DFT results

CdSSe2Zn2(11-20) surface (space group P3m1), t_film = 10.1 Å; PBEsol+D3; electron affinity: 3.80 eV
CdZnS2 (space group R3m), (11-20) surface, 7.9 Å film; PBEsol; electron affinity: 4.06 eV